- cubic HfIrCuAl(110) surface (F-43m), 8.8 Å film: r²SCAN+SOC N(E) within ~0.2 eV of E<sub>F</sub> 0.548 states/eV per atom